At the optB88-vdW level, Sb2TeSe [R-3m] (remark: doubtful: it relaxed to a cell whose proportions differ from the given one's by over 8%) shows an electronic DOS in a window of about ±0.2 eV centered on the Fermi energy of 0.707 states/eV per atom and a Fermi velocity averaged over the Fermi surface of 9.231 10⁵ m/s.
According to revTPSS, ScNbSi4 [I4/mmm] has an electronic DOS in a window of about ±0.2 eV centered on the Fermi energy of 0.527 states/eV per atom.
According to LDA, Ni4InBi [P-6m2] has an electronic DOS in a window of about ±0.2 eV centered on the Fermi energy of 0.755 states/eV per atom.
At the GGA-PBEsol level, MnP-type FeAs [Pnma] (remark: doubtful) shows an electronic DOS in a window of about ±0.2 eV centered on the Fermi energy of 0.342 states/eV per atom.
According to GGA-PBEsol, hexagonal V<sub>4</sub>P<sub>2</sub>O [P-6m2, #187] has an electronic DOS in a window of about ±0.2 eV centered on the Fermi energy of 1.160 states/eV per atom.
According to GGA-PBEsol, NaNiSe2 [C2/c] (+2% biaxial strain in the (001) plane, other dimensions held) has an electronic DOS in a window of about ±0.2 eV centered on the Fermi energy of 0.708 states/eV per atom, a strain energy per atom of 3.725 meV per atom and an avg. in-plane stress (+ = tension) of 1.524 GPa.
At the LDA level, hcp Ni [P63/mmc] shows an electronic DOS in a window of about ±0.2 eV centered on the Fermi energy of 1.975 states/eV per atom, a Fermi velocity averaged over the Fermi surface of 2.007 10⁵ m/s, a DOS spin polarization near E<sub>F</sub> of -83.14 % and a maximum spin magnetic moment on a single atom of 0.677 μB. As measured, Ni (fcc, Fm-3m) has an ordered moment of 0.6 μB (for Ni, 0 K, neutron diffraction).
According to AM05, trigonal AuIn<sub>2</sub> [P-3m1, #164] has an electronic DOS in a window of about ±0.2 eV centered on the Fermi energy of 0.348 states/eV per atom and a Fermi velocity averaged over the Fermi surface of 11.21 10⁵ m/s.
According to GGA-PBEsol, orthorhombic Ge<sub>2</sub>ZrNbO<sub>6</sub> [Pmm2, #25] has an electronic DOS in a window of about ±0.2 eV centered on the Fermi energy of 0.226 states/eV per atom.
At the r2SCAN+rVV10 level, monoclinic Sn<sub>4</sub>Ge<sub>3</sub> [C2/m, #12] shows an electronic DOS in a window of about ±0.2 eV centered on the Fermi energy of 0.443 states/eV per atom.
At the PBE+D3(BJ) level, monoclinic SbNbH8 [C2/m] shows an electronic DOS in a window of about ±0.2 eV centered on the Fermi energy of 0.204 states/eV per atom.
According to GGA-PBE, a sheet of VSn2S6 (+2% biaxial strain in its plane) has an electronic DOS in a window of about ±0.2 eV centered on the Fermi energy of 0.363 states/eV per atom, a DOS spin polarization near E<sub>F</sub> of 94.54 % and a maximum spin magnetic moment on a single atom of 0.890 μB.
According to r²SCAN, TiTaNbC3 [I4mm] (+0.5% uniaxial strain along [110]) has an electronic DOS in a window of about ±0.2 eV centered on the Fermi energy of 0.316 states/eV per atom, a strain energy per atom of 0.491 meV per atom and a σ<sub>uniaxial</sub> (tensile > 0) of 3.117 GPa.
At the LDA level, Cd4SSe3 [P4/mmm] shows an electronic DOS in a window of about ±0.2 eV centered on the Fermi energy of 0.295 states/eV per atom.
At the GGA-PBEsol level, tetragonal CoFe<sub>3</sub> [P4/mmm, #123] (biaxially strained by -0.75% in the (001) plane) shows an electronic DOS in a window of about ±0.2 eV centered on the Fermi energy of 0.659 states/eV per atom, a Fermi velocity averaged over the Fermi surface of 3.247 10⁵ m/s, a DOS spin polarization near E<sub>F</sub> of 0.33 %, a maximum spin magnetic moment on a single atom of 2.518 μB, a strain energy per atom of 1.028 meV per atom and an avg. in-plane stress (+ = tension) of -2.074 GPa.
At the r²SCAN level, A15 Cr<sub>3</sub>Pt (relaxed from P42/mmc) shows an electronic DOS in a window of about ±0.2 eV centered on the Fermi energy of 1.456 states/eV per atom and an energy difference ΔE with respect to the Pm-3n phase of 0.000 meV per atom.
At the GGA-PBE level, NbTaMo2 [Fm-3m] shows an electronic DOS in a window of about ±0.2 eV centered on the Fermi energy of 0.586 states/eV per atom and a Fermi velocity averaged over the Fermi surface of 8.068 10⁵ m/s.
According to GGA-PBEsol, monoclinic Na<sub>6</sub>ZnGa<sub>2</sub> [C2/m, #12] (lattice parameters set to Na<sub>6</sub>ZnSn<sub>2</sub> values) has an electronic DOS in a window of about ±0.2 eV centered on the Fermi energy of 0.539 states/eV per atom.
At the GGA-PBE level, monoclinic PtRu<sub>3</sub>GeSi<sub>3</sub> [Pm, #6] (lattice parameters set to PtNi<sub>3</sub>GeSi<sub>3</sub> values) shows an electronic DOS in a window of about ±0.2 eV centered on the Fermi energy of 0.695 states/eV per atom.
According to SCAN, tetragonal NiCuAl [I4mm, #107] (biaxially strained by -1% in the (100) plane) has an electronic DOS in a window of about ±0.2 eV centered on the Fermi energy of 0.439 states/eV per atom and a Fermi velocity averaged over the Fermi surface of 6.720 10⁵ m/s.
According to LAK, CsCl-type VRu has an electronic DOS in a window of about ±0.2 eV centered on the Fermi energy of 1.490 states/eV per atom and a Fermi velocity averaged over the Fermi surface of 3.088 10⁵ m/s.
At the GGA-PBE level, orthorhombic NbW [Cmmm, #65] (at 12 GPa) shows an electronic DOS in a window of about ±0.2 eV centered on the Fermi energy of 0.603 states/eV per atom.
According to RPBE, an ultrathin sheet of WPt<sub>2</sub>Se<sub>6</sub> (remark: doubtful: the average over energy may be far from the value at the Fermi level itself, and can even change the other way) has an electronic DOS in a window of about ±0.2 eV centered on the Fermi energy of 0.672 states/eV per atom.
According to WC, tetragonal Mn<sub>6</sub>RuPtC<sub>2</sub> [P4/mmm, #123] (lattice parameters set to Mn<sub>6</sub>RuPtN<sub>2</sub> values) (remark: doubtful) has an electronic DOS in a window of about ±0.2 eV centered on the Fermi energy of 0.707 states/eV per atom, a DOS spin polarization near E<sub>F</sub> of 15.21 % and a maximum spin magnetic moment on a single atom of 2.589 μB.
According to vdW-DF, hexagonal ScB<sub>3</sub>N<sub>4</sub> [P-6m2, #187] has an electronic DOS in a window of about ±0.2 eV centered on the Fermi energy of 0.157 states/eV per atom.
According to GGA-PBE, orthorhombic AlCoPtNi [Pmmm, #47] (+2% strain along [001], no Poisson relaxation) has an electronic DOS in a window of about ±0.2 eV centered on the Fermi energy of 1.011 states/eV per atom, a Fermi velocity averaged over the Fermi surface of 2.231 10⁵ m/s, a DOS spin polarization near E<sub>F</sub> of -73.22 % and a maximum spin magnetic moment on a single atom of 1.403 μB.
At the GGA-PBEsol level, WC-type niobium mononitride shows an electronic DOS in a window of about ±0.2 eV centered on the Fermi energy of 0.119 states/eV per atom and a ΔE relative to the B1 phase of -166.1 meV per atom.
At the GGA-PBE level, La3V3Tl2C2 [P-4m2] (on the lattice of Sc3V3Tl2C2) (remark: doubtful) shows an electronic DOS in a window of about ±0.2 eV centered on the Fermi energy of 0.588 states/eV per atom, a DOS spin polarization near E<sub>F</sub> of 18.99 % and a maximum spin magnetic moment on a single atom of 1.147 μB.
According to rev-vdW-DF2, trigonal PbSnZnTe<sub>3</sub> [P3m1, #156] (remark: doubtful) has an electronic DOS in a window of about ±0.2 eV centered on the Fermi energy of 0.125 states/eV per atom.
At the BLYP level, D022-ordered CrNi<sub>3</sub> (at 6 GPa) shows an electronic DOS in a window of about ±0.2 eV centered on the Fermi energy of 0.901 states/eV per atom, a Fermi velocity averaged over the Fermi surface of 2.612 10⁵ m/s, a DOS spin polarization near E<sub>F</sub> of 38.14 % and a maximum spin magnetic moment on a single atom of 1.291 μB.
According to rSCAN, trigonal HfMoN<sub>2</sub> [P-3m1, #164] (remark: doubtful) has an electronic DOS in a window of about ±0.2 eV centered on the Fermi energy of 0.273 states/eV per atom.
According to r²SCAN, rhombohedral TaNb<sub>3</sub>VN<sub>5</sub> [R3m, #160] (at 4 GPa) has an electronic DOS in a window of about ±0.2 eV centered on the Fermi energy of 0.524 states/eV per atom.